Computed values

cubic Cs2F6MoNa (space group Fm-3m)
functional: r2SCANh
net moment: 0.00 μB/atom

monoclinic BeLiN5Si3 (space group P2_1)
functional: DFT-HSE06
net moment: 0.00 μB/atom

CsInO2 (space group I-42d)
functional: DFT-PBE
net moment: 0.00 μB/atom

tetragonal Al2LaPd2 (space group P4/nmm)
functional: DFT-r2SCAN
net moment: 0.00 μB/atom

tetragonal AlB2Ir4RhSc2 (space group P4/mbm)
functional: DFT-r2SCAN
net moment: 0.00 μB/atom

orthorhombic AgAsNa (space group Cmcm)
functional: DFT-r2SCAN
net moment: 0.00 μB/atom

trigonal HNZr2 (space group P3m1)
functional: DFT-PBE
net moment: 0.00 μB/atom

orthorhombic BrI (space group Cmcm)
functional: r2SCAN+rVV10
net moment: 0.00 μB/atom

orthorhombic P2PtRb2 (space group Cmcm)
functional: DFT-r2SCAN
net moment: 0.00 μB/atom

tetragonal Bi2I2LuO4Tl (space group P4/mmm)
functional: r2SCAN+rVV10
net moment: 0.00 μB/atom

NdBO3 (space group R-3c)
functional: DFT-r2SCAN
remark: 4f moments left out
net moment: 0.00 μB/atom

hexagonal LaMn2Ni3 (space group P6/mmm)
functional: DFT-r2SCAN
remark: the magnetic order is undecided
net moment: 1.44 μB/atom

tetragonal CuNSr (space group P4_2/mmc)
functional: DFT-r2SCAN
net moment: 0.00 μB/atom

CaTiF6 (space group Fm-3m)
functional: r2SCAN0
net moment: 0.00 μB/atom

Mn2TiO4 (space group P4322)
functional: r2SCAN+U
net moment: 0.00 μB/atom
expt.: Mn2TiO4 (inverse spinel, Fd-3m): saturation moment per atom 0.071 μB (0 K)

Cs3Hg2Cl7 (space group Pmm2)
functional: DFT-HSE06
net moment: 0.00 μB/atom

tetragonal Cl4CuFe (space group P-42c)
functional: r2SCAN+U
net moment: 0.00 μB/atom

orthorhombic AgBaCu2O4 (space group Cmmm)
functional: r2SCAN+rVV10
remark: the magnetic order is undecided
net moment: 0.00 μB/atom

tetragonal BPt7Rh (space group I4mm)
functional: DFT-r2SCAN
net moment: 0.20 μB/atom

BaSnSiS4 (space group Ama2)
functional: DFT-PBE
net moment: 0.00 μB/atom

rhombohedral AcO6Ra2Sb (space group R-3)
functional: r2SCANh
net moment: 0.00 μB/atom

monoclinic CdSe4SnTl2 (space group C2/c)
functional: r2SCAN+rVV10
net moment: 0.00 μB/atom

tetragonal In8RhY2 (space group P4/mmm)
functional: DFT-r2SCAN
net moment: 0.00 μB/atom

L10 GaTi
functional: DFT-r2SCAN
net moment: 0.00 μB/atom